{"formula": "Fe3Si4", "sg": "C2/m", "case": "(010) surface, 3.6 Å film", "xc": "r²SCAN", "DOS near EF (about ±0.2 eV) [states/eV per atom]": 0.517, "electron spin polarization in an energy window around EF [%]": -25.04, "maximum site-projected spin moment [μB]": 2.667}
{"formula": "AuCu3-type Sn3U", "xc": "LDA", "remark": "not the ground state", "DOS near EF (about ±0.2 eV) [states/eV per atom]": 1.660, "mean carrier speed at the Fermi energy [10⁵ m/s]": 2.136}
{"formula": "InMg5(100)", "sg": "Amm2, no. 38", "case": "8.1 Å thick", "xc": "r²SCAN", "remark": "doubtful", "DOS near EF (about ±0.2 eV) [states/eV per atom]": 0.340}
{"formula": "GaNi2La2(010)", "sg": "C2/c, no. 15", "case": "5.5 Å thick", "xc": "EV93", "DOS near EF (about ±0.2 eV) [states/eV per atom]": 0.809}
{"formula": "AlFe2", "case": "thin film exposing the (0001) face, approximately 10 Å thick, {111} in cubic notation, with chromium replacing the outermost iron", "xc": "r²SCAN", "DOS near EF (about ±0.2 eV) [states/eV per atom]": 0.591, "electron spin polarization in an energy window around EF [%]": -16.19, "maximum site-projected spin moment [μB]": 3.824}
{"formula": "ReWS2Se2", "sg": "Cm, no. 8", "case": "freestanding sheet, 1-layer-thick film", "xc": "r2SCAN+D3(BJ)", "DOS near EF (about ±0.2 eV) [states/eV per atom]": 0.472}
{"formula": "SbVS4", "sg": "P2/m, no. 10", "case": "freestanding sheet, number of layers: 3", "xc": "LDA", "remark": "doubtful", "DOS near EF (about ±0.2 eV) [states/eV per atom]": 0.344}
{"formula": "Pt3Fe2Mo(110)", "sg": "P4/mmm, no. 123", "case": "3.8 Å thick", "xc": "HSEsol", "remark": "doubtful", "DOS near EF (about ±0.2 eV) [states/eV per atom]": 0.326}
{"formula": "Nb8Ta(100)", "sg": "I4/mmm, no. 139", "case": "14.7 Å thick", "xc": "r²SCAN", "DOS near EF (about ±0.2 eV) [states/eV per atom]": 1.065}
{"formula": "BiRuPb2O6(001)", "sg": "P2_1/c, no. 14", "case": "8.3 Å thick", "xc": "LDA", "remark": "not the ground state", "DOS near EF (about ±0.2 eV) [states/eV per atom]": 0.376, "electron spin polarization in an energy window around EF [%]": 17.07, "maximum site-projected spin moment [μB]": 1.381}
{"formula": "Fe5Ge(11-20)", "sg": "P-3m1, no. 164", "case": "8.0 Å thick", "xc": "SOGGA", "DOS near EF (about ±0.2 eV) [states/eV per atom]": 0.969, "electron spin polarization in an energy window around EF [%]": -27.63, "maximum site-projected spin moment [μB]": 2.537}
{"formula": "MnAu2Ga", "sg": "Fm-3m", "case": "(110) surface, 4.5 Å film", "xc": "WC", "DOS near EF (about ±0.2 eV) [states/eV per atom]": 0.442, "maximum site-projected spin moment [μB]": 4.370}
{"formula": "Al4Ag5", "sg": "I4/mmm, no. 139", "xc": "vdW-DF3-opt1", "DOS near EF (about ±0.2 eV) [states/eV per atom]": 0.353}
{"formula": "GaCu2Ca2(010)", "sg": "C2/c, no. 15", "case": "11.1 Å thick", "xc": "GGA-PBEsol", "DOS near EF (about ±0.2 eV) [states/eV per atom]": 0.635}
{"formula": "Al2Ni2Co", "case": "thin film exposing the (001) face, about 7 Å thick, orientation given in the ordered crystal's axes, with copper in place of the outermost nickel", "xc": "BLYP", "DOS near EF (about ±0.2 eV) [states/eV per atom]": 0.425, "electron spin polarization in an energy window around EF [%]": 22.91, "maximum site-projected spin moment [μB]": 0.214}
{"formula": "Sn2Ni(010)", "sg": "Pnma, no. 62", "case": "8.0 Å thick", "xc": "r²SCAN", "DOS near EF (about ±0.2 eV) [states/eV per atom]": 0.549}
{"formula": "Cr5V3(110)", "sg": "P4/mmm, no. 123", "case": "10.1 Å thick", "xc": "HISS", "DOS near EF (about ±0.2 eV) [states/eV per atom]": 0.541}
{"formula": "Pd3Te2(110)", "sg": "Cmcm, no. 63", "case": "14.8 Å thick", "xc": "GGA-PBEsol", "DOS near EF (about ±0.2 eV) [states/eV per atom]": 0.572}
{"formula": "Au2Co3Ta2(0001)", "sg": "R-3m, no. 166", "case": "6.6 Å thick", "xc": "HISS", "DOS near EF (about ±0.2 eV) [states/eV per atom]": 0.315, "electron spin polarization in an energy window around EF [%]": 18.40, "maximum site-projected spin moment [μB]": 2.263}
{"formula": "Ti5NbRu6", "sg": "Immm", "case": "(001) surface, 13.0 Å film", "xc": "HSE", "DOS near EF (about ±0.2 eV) [states/eV per atom]": 0.446}
{"formula": "Al5Ni2PtCo2(101)", "sg": "P4/mmm, no. 123", "case": "8.3 Å thick", "xc": "r²SCAN", "DOS near EF (about ±0.2 eV) [states/eV per atom]": 0.398, "electron spin polarization in an energy window around EF [%]": 15.31, "maximum site-projected spin moment [μB]": 1.784}
{"formula": "AuNiPdTi", "case": "thin film exposing the (100) face, approximately 8 Å thick, with Cd on the outermost Au sites", "xc": "OFR2", "DOS near EF (about ±0.2 eV) [states/eV per atom]": 0.715}
{"formula": "Bi2Sc4O(100)", "sg": "I4/mmm, no. 139", "case": "4.3 Å thick", "xc": "HSE", "DOS near EF (about ±0.2 eV) [states/eV per atom]": 0.680}
{"formula": "YbPb", "sg": "P4/mmm", "case": "(101) surface, 5.5 Å film", "xc": "HSE", "remark": "doubtful", "DOS near EF (about ±0.2 eV) [states/eV per atom]": 0.492}